Calculated properties

Crystal; Space group; Theory; Remark; GaBNAs–GaBNSb mixing energy (Pmn21 endmembers as reference) [meV/atom]
Ga₂B₂N₂SbAs; Pm, no. 6; vdW-DF-cx; doubtful: it includes the strain energy of another functional's geometry; 27.15